GaN (gallium(III) nitride), Be replacing Ga next to B replacing Ga (Be_Ga–B_Ga), charge 0, spin 1/2, about Cs symmetry, nucleus: B with 4 N at 1.60 to 1.67 Å, part of the defect, 1.6 Å from the atom with the most spin / DFT-HSE06 (remark: in a test radical the isotropic part was over 25% off the all-electron value) / isotropic component of the boron-11 hyperfine interaction: -22.1 MHz / b(¹¹B) (A∥ = a + 2b): 2.68 MHz
H-covered Si(001)-2×1 with unrebonded SB steps, reaction SnH4(g) + H* → SnH3* + H2(g) (exchange with a surface group; the molecule's Sn atom gives one of its own H atoms to the leaving group, and takes the surface's) at a surface Si atom at a step's edge, 4.73 nm² cell / transition-state theory on ωB97M-V//r2SCAN+rVV10 (remark: not checked against measurements) / log10 r (r in s⁻¹ per free site), from the gas phase at 1 Torr and 400 °C: -10.3 / log10 r (r in s⁻¹ per free site), from the gas phase at 1 Torr and 600 °C: -6.8 / log10 r (r in s⁻¹ per free site), from the gas phase at 1 Torr and 800 °C: -4.6 / log10 r (r in s⁻¹ per free site), from the gas phase at 1 Torr and 1000 °C: -3.0 / log10[k(400 °C)/s⁻¹], starting from the adsorbed state: -2.9 / log10[k(600 °C)/s⁻¹], starting from the adsorbed state: 0.9
the reaction AlH3(N(CH3)3)* → AlH2(N(CH3)3)* + H* on Al-terminated NiAl(100) / rev-vdW-DF2 / Al-H bond length in the transition state (breaking bond): 2.87 Å / magnitude of the imaginary vibrational wavenumber at the saddle point, slab kept rigid: 501 cm⁻¹ / net Bader charge of the adsorbate at the transition state: -1.42 e / ΔZPE‡ (forward): -0.08 eV
AlN (aluminum nitride), As replacing N (As_N), total spin moment of 1 μB in the +3 charge state and 2 μB in the +2 charge state / DFT-r2SCAN (remark: the spin is unsure; a lower electronic state was found; one charge would lose its carrier to a band; such energies were too low in their lab check) / classical (Franck-Condon) emission energy for radiative electron capture at charge +3: 2.62 eV / E_abs for hole photoemission to the valence band from q = +3 (vertical): 2.29 eV
α-quartz silicon dioxide, Mg replacing Si next to Hf replacing Si (Mg_Si–Hf_Si), global-minimum configuration found for each charge state / DFT-r2SCAN (remark: the pair may not be bound; not checked against measurements) / ε(-/2-) − Ev: 2.80 eV
amorphous oxide of Ga and Zn in the atomic ratio 1:1, O atom (neighbours Ga at 1.86 Å (which has 5 O), Ga at 1.88 Å (5 O), Zn at 1.94 Å (4 O), Zn at 2.45 Å (4 O); 2.51 Å from the defect) at interstitial H (charge -1; as H on metal; nearest metals Zn at 1.7 Å, Ga at 1.8 Å, Zn at 3.1 Å, Zn at 3.2 Å and Ga at 3.2 Å) / r2SCAN ΔSCF (remark: not checked against measurements; a learned potential made the glass; usually not the lowest form at this charge; without the cell's charged background, about 0.2 eV higher per unit of positive charge) / O 1s XPS binding energy shift vs. the mean over O atoms in the defect-free film: -0.80 eV
amorphous In-Ga oxide (In:Ga = 2:1), O atom (bonded to 1 In and 2 Ga; 3.09 Å from the defect) at an O vacancy (charge +2; the missing O was bonded to 1 In and 2 Ga; nearest metals Ga at 2.1 Å, In at 2.2 Å, Ga at 2.6 Å, Ga at 2.8 Å and In at 3.6 Å) / LAK on r2SCAN geometries (remark: such values missed their lab check; a learned potential made the glass; includes a lasting rearrangement of the glass) / NQCC C_Q for ¹⁷O: 5.79 MHz
aqueous cleavage of the Si-O bond of Si(OH)3-OCH3 (a cluster model of deposited SiO2) by water (helped by H3PO4), 3 additional explicit water molecules, 1 M etchant, associative mechanism / PBE0-D3(BJ)/SMD//B3LYP-D4 (remark: this method missed its lab check) / ΔG(separated reactants → reactant complex) at 25 °C: 12.2 kJ mol⁻¹ / first transition-state free energy with respect to infinitely separated reactants (silicon–oxygen bond formation and hydrogen transfer, 25 °C): 65.2 kJ mol⁻¹ / ΔGIM relative to the sum of the isolated reactants (adduct intermediate, T = 25 °C): 65.8 kJ mol⁻¹ / Gibbs energy ΔG of the post-reactive complex relative to the reactants at infinite separation (25 °C): 9.8 kJ mol⁻¹
bimolecular gas-phase addition step N2H4 + OsO4 → OsO3(NH2NH)(OH) / transition-state theory with Eckart tunneling on PBE0-D3(BJ)//ωB97X-D3(BJ) (remark: not checked against measurements; part of the path wasn't followed, so the barrier may be higher; may be far slower at low pressure) / log10 k at 100 °C (high-pressure limit, k in cm³ molecule⁻¹ s⁻¹): -25.7 / log10 k at 200 °C (high-pressure limit, k in cm³ molecule⁻¹ s⁻¹): -23.2 / log10 k at 300 °C (high-pressure limit, k in cm³ molecule⁻¹ s⁻¹): -21.5 / log10 k at 400 °C (high-pressure limit, k in cm³ molecule⁻¹ s⁻¹): -20.3
GaAs (gallium(III) arsenide), H in an interstitial position next to S replacing As (H_i–S_As), charge +1, spin 1/2, about C3v symmetry, nucleus: H with 1 S at 1.60 Å and 1 Ga at 1.76 Å, part of the defect, 1.6 Å from the atom with the most spin / DFT-HSE06 (remark: this charge is never the stable one) / ¹H HFC Axx (principal value of smallest magnitude): 170 MHz / ¹H A-tensor principal component of second-largest magnitude: 170 MHz / strongest principal component of the ¹H hyperfine interaction: 222 MHz
amorphous Nb2O5, reaction Nb-O + HF → Nb-F + H-O of one molecule with one Nb-O bond, at one 1.9 Å bond picked as typical, with the attacked Nb bonded to 6 O, and the leaving O to 3 Nb at angles of 106° and 131° to the bond / r2SCAN+rVV10 (remark: this method missed its lab check on reaction energies; a learned potential made the glass; the search is unsure in glasses with a metal; the attacked bond doesn't fully break) / ΔrG at 25 °C and gas partial pressures of 1 bar each: 0.45 eV / ΔrG at 400 °C and gas partial pressures of 1 bar each: 1.03 eV / ΔrG at 900 °C and gas partial pressures of 1 bar each: 1.78 eV
monoclinic hafnia (P2_1/c, monoclinic), La replacing Hf next to C replacing O (La_Hf–C_O), 4-coordinate O site, mean O–Hf bond length 2.20 Å, spin-only moments 1 μB (charge 0) and 0 μB (charge -1) / DD-r2SCAN (remark: such barriers missed their lab check, and real ones can be far lower) / Eb,n (classical, CC diagram, q = 0 before capture): 0.73 eV / Marcus-theory energy barrier to electron capture, initial charge 0: 0.59 eV